{"formula": "monoclinic Zn2HgMgSeS3", "sg": "Cm", "xc": "SevenNet-l3i5 (machine-learned potential)", "formation energy per atom [eV atom⁻¹]": -0.76}
{"formula": "delafossite CoPdO2", "sg": "R-3m", "case": "sodium dopant on a palladium site, 1 in 7", "xc": "r2SCAN meta-GGA", "substitution energy E_sub [eV]": -0.56}
{"formula": "orthorhombic MgSrGe3(110)", "sg": "Cmcm", "case": "8.5 Å film", "xc": "r2SCAN+rVV10", "remark": "doubtful: it includes the strain energy of another functional's geometry", "surface energy [J m⁻²]": 0.93}
{"formula": "monoclinic In4AsSb3", "sg": "Pm", "case": "neutral antimony-site vacancy (site 3 of 3), 32-atom cell", "xc": "DFT (PBEsol)", "calculated HOMO-LUMO energy gap ΔEHL [eV]": 0.000}
{"formula": "orthorhombic Pd2Mo", "sg": "Immm", "xc": "vdW-DF-C09", "DOS within ~0.4 eV of EF [states/eV per atom]": 0.673}
{"formula": "RuAs3", "sg": "P-1", "xc": "N12-SX", "calculated E_gap [eV]": 1.47}
{"formula": "monoclinic Al2Y3S6", "sg": "C2/m", "xc": "DFT-LDA", "remark": "doubtful: it includes the strain energy of another functional's geometry", "formation energy per atom [eV atom⁻¹]": -1.66}
{"formula": "CaIr2In7", "sg": "I4/mmm", "case": "neutral In vacancy (12-fold site), 30-atom cell, from the pure elements", "xc": "r2SCAN meta-GGA", "defect formation enthalpy ΔHf [eV]": 1.16}
{"formula": "rhombohedral CuPd6Ba2P(11-20)", "sg": "R-3m", "case": "6.8 Å film", "xc": "HSE06 hybrid DFT", "calculated E_gap [eV]": 0.00}
{"formula": "trigonal NpH3 (neptunium trihydride)", "sg": "P-3m1", "case": "neutral nitrogen interstitial, 48-atom cell", "xc": "DFT (PBEsol)", "maximum host-atom displacement [Å]": 1.106}
{"formula": "Ca3Y3AgS8", "sg": "R-3m", "case": "neutral S vacancy (6-fold site), 30-atom cell, from the pure elements", "xc": "PET-OMat-S (machine-learned potential)", "defect formation enthalpy ΔHf [eV]": 4.71}
{"formula": "Ir2CoZn", "sg": "I-4m2", "case": "(100) surface, 5.5 Å film", "xc": "HSE12s", "net magnetic moment μ [μ_B/atom]": 0.70}
{"formula": "orthorhombic SnVS4", "sg": "Imma", "xc": "MACE-MPA-0 (machine-learned potential)", "minimum optical phonon frequency ω_min at the Γ point (imaginary modes negative) [1/cm]": -60.66}
{"formula": "trigonal VInCaF6", "sg": "P312", "case": "neutral xenon interstitial, 27-atom cell, from the pure elements", "xc": "r2SCAN meta-GGA", "remark": "doubtful: it includes the strain energy of another functional's geometry", "defect formation enthalpy ΔHf [eV]": 1.94}
{"formula": "tetragonal TaGdNaKO5(100)", "sg": "P4/nmm", "case": "5.6 Å film", "xc": "DFT (PBEsol)", "net magnetic moment μ [μ_B/atom]": 0.78}
{"formula": "Ba2ThCu2Se5", "sg": "C2/m", "case": "(010) surface, 8.4 Å film", "xc": "HSE06 hybrid DFT", "VBM depth below vacuum [eV]": 4.77}
{"formula": "monoclinic TiHfS3Se", "sg": "Cm", "case": "tellurium dopant on a sulfur site (site 6 of 6), 1 in 18", "xc": "r2SCAN+D3(BJ)", "substitution energy E_sub [eV]": 1.25}
{"formula": "orthorhombic CuAu3La2", "sg": "Pmm2", "case": "neutral antisite copper on the gold sublattice (next to 3 Au), 24-atom cell", "xc": "r2SCAN meta-GGA", "DOS within ~0.4 eV of EF [states/eV per atom]": 0.669}
{"formula": "cubic PbSiO3 (lead metasilicate)", "sg": "Pm-3m", "xc": "CAM-B3LYP", "calculated E_gap [eV]": 6.10}
{"formula": "Hf8C2N3", "sg": "C2/m", "case": "neutral Hf vacancy (next to 2 C and 2 N), 26-atom cell", "xc": "r2SCAN meta-GGA", "mean radial shift ⟨Δr⟩ of the defect's first neighbours (negative if inward) [Å]": 0.048, "maximum host-atom displacement [Å]": 0.100}
{"formula": "tetragonal Cd4MgO5(100)", "sg": "I-4", "case": "7.8 Å film", "xc": "HSE06 hybrid DFT", "calculated Eg (direct) [eV]": 1.168}
{"formula": "monoclinic NbZr3Hf3N7", "sg": "Cm", "case": "oxygen dopant on a nitrogen site (site 5 of 7), 1 in 21", "xc": "r2SCAN meta-GGA", "DOS within ~0.4 eV of EF [states/eV per atom]": 0.325}
{"formula": "tetragonal AlZn2AgSe4(100)", "sg": "I-42m", "case": "14.4 Å film", "xc": "SevenNet-l3i5 (machine-learned potential)", "surface energy [J m⁻²]": 0.54}
{"formula": "orthorhombic yttrium orthoferrite(100)", "sg": "Pnma", "case": "5.5 Å film", "xc": "r2SCAN meta-GGA", "remark": "doubtful: it includes the strain energy of another functional's geometry", "surface energy [J m⁻²]": 1.18}